First-principles data

Formula & System & Functional & Remark & Result \\
\hline
ferroelectric Pca2_1 Hf$_{0.5}$Zr$_{0.5}$O$_{2}$(001) film sandwiched between O-terminated RuO$_{2}$(100) electrodes under short-circuit conditions & 8 cation planes thick, ordered alloy, rutile RuO2 strained to fit the film, abrupt single-domain model, polarization counted from cubic fluorite, with 1/2 O removed for each outermost cation at its top interface, polarized away from the top interface, planes counted from the interface that the polarization points away from & r²SCAN+rVV10 & not checked against measurements & mean cation Bader charge in cation plane 7 2.66 e; mean cation Bader charge in cation plane 8 2.61 e \\
a shorted capacitor of wurtzite Zn0.67Mg0.33O (0001) between N-ended MoN(0001) electrodes & 8 cation planes thick, ordered alloy with zigzag chains of the rarer cation, NiAs-type MoN strained to fit the film, abrupt single-domain model, planes counted from the interface that the polarization points away from & r²SCAN+rVV10 & not checked against measurements; an electrode reconstructed & mean cation Bader charge in cation plane 7 1.41 e; mean cation Bader charge in cation plane 8 1.43 e \\
a shorted capacitor of polar (Pca21) ZrO2 (111) between Ru(0001) electrodes & 10 cation planes thick, hcp Ru strained to fit the film, abrupt single-domain model, polarization counted from cubic fluorite, planes counted from the interface that the polarization points away from & r²SCAN+rVV10 & not checked against measurements & mean cation Bader charge in cation plane 7 2.68 e; mean cation Bader charge in cation plane 8 2.68 e; mean cation Bader charge in cation plane 9 2.68 e; mean cation Bader charge in cation plane 10 2.52 e \\
short-circuited W(110)/Pca2_1-Hf$_{0.5}$Zr$_{0.5}$O$_{2}$(001)/W(110) heterostructure & 8 cation planes thick, ordered alloy, bcc W strained to fit the film, abrupt single-domain model, polarization counted from cubic fluorite, with Hf in place of all the outermost cations at its top interface, polarized away from the top interface, planes counted from the interface that the polarization points away from & r²SCAN+rVV10 & not checked against measurements & mean cation Bader charge in cation plane 7 2.66 e; mean cation Bader charge in cation plane 8 2.28 e \\
a shorted capacitor of tetragonal (P4mm) BaTiO3 (001) between V(001) electrodes & 17 cation planes thick, ending in BaO, bcc V strained to fit the film, started as one domain, polarity named as it started, planes counted from the interface that the polarization points away from & r²SCAN+rVV10 & not checked against measurements; the electrode is strained by up to 5.9%; the film split into two opposed domains, so its polarization and field are only means & mean cation Bader charge in cation plane 7 1.56 e; mean cation Bader charge in cation plane 8 2.26 e; mean cation Bader charge in cation plane 9 1.55 e; mean cation Bader charge in cation plane 10 2.25 e; mean cation Bader charge in cation plane 11 1.55 e; mean cation Bader charge in cation plane 12 2.25 e \\
ferroelectric Pca2_1 Hf$_{0.5}$Zr$_{0.5}$O$_{2}$(001) film sandwiched between Ti-terminated TiN(111) electrodes under short-circuit conditions & 8 cation planes thick, ordered alloy, rock-salt TiN strained to fit the film, single domain, polarization counted from cubic fluorite, with Al in place of all the outermost cations and 1/2 O removed for each outermost cation at its top interface, polarized away from the top interface, planes counted from the interface that the polarization points away from & r²SCAN+rVV10 & not checked against measurements; the film became distorted at an interface & mean cation Bader charge in cation plane 7 2.54 e; mean cation Bader charge in cation plane 8 1.98 e \\
short-circuited W(110)/Pca2_1-ZrO$_{2}$(001)/W(110) heterostructure & 8 cation planes thick, bcc W strained to fit the film, abrupt single-domain model, polarization counted from cubic fluorite, with 1/2 O added and 1/2 H added for each outermost cation at its top interface, polarized toward the top interface, planes counted from the interface that the polarization points away from & r²SCAN+rVV10 & not checked against measurements & mean cation Bader charge in cation plane 7 2.68 e; mean cation Bader charge in cation plane 8 2.51 e \\
short-circuited W(110)/Pca2_1-HfO$_{2}$(001)/W(110) heterostructure & 8 cation planes thick, bcc W strained to fit the film, abrupt single-domain model, polarization counted from cubic fluorite, with 1/2 O added for each outermost cation at its top interface, polarized toward the top interface, planes counted from the interface that the polarization points away from & r²SCAN+rVV10 & not checked against measurements & mean cation Bader charge in cation plane 7 2.65 e; mean cation Bader charge in cation plane 8 2.44 e \\
hexagonal wurtzite Zn$_{0.67}$Mg$_{0.33}$O(0001) slab between the Rh-terminated (001) surfaces of two RhAl electrodes shorted together & N = 8 cation planes, zigzag-chain ordering of the minority cation, RhAl (CsCl type) strained to the film, sharp interfaces, monodomain, planes counted along P & r²SCAN+rVV10 & not checked against measurements; the electrode is strained by up to 5.8% & mean cation Bader charge in cation plane 7 1.40 e; mean cation Bader charge in cation plane 8 1.24 e \\
shorted capacitor of tetragonal (P4mm) BaTiO3 (001) on SrO-ended SrRuO3(001) and under TiN(001) & 17 cation planes thick, ending in TiO2, cubic perovskite SrRuO3 and rock-salt TiN strained to fit the film, abrupt single-domain model, polarized away from the top interface, reached by spontaneous reversal from the opposite polarity, planes counted from the interface that the polarization points away from & r²SCAN+rVV10 & not checked against measurements; the top electrode is strained by up to 6.1% & mean cation Bader charge in cation plane 7 2.29 e; mean cation Bader charge in cation plane 8 1.56 e; mean cation Bader charge in cation plane 9 2.29 e; mean cation Bader charge in cation plane 10 1.56 e; mean cation Bader charge in cation plane 11 2.28 e; mean cation Bader charge in cation plane 12 1.56 e \\
polar tetragonal (P4mm) KNbO$_{3}$(001) slab between the (001) faces of two short-circuited gold electrodes & 16 cation planes, NbO$_{2}$/KO terminated (bottom/top), fcc Au electrodes strained to the film, abrupt monodomain model, P pointing toward the top interface, planes counted from the interface P points away from & r²SCAN+rVV10 & not checked against measurements & mean cation Bader charge in cation plane 7 2.84 e; mean cation Bader charge in cation plane 8 0.84 e; mean cation Bader charge in cation plane 9 2.84 e; mean cation Bader charge in cation plane 10 0.84 e; mean cation Bader charge in cation plane 11 2.84 e; mean cation Bader charge in cation plane 12 0.84 e \\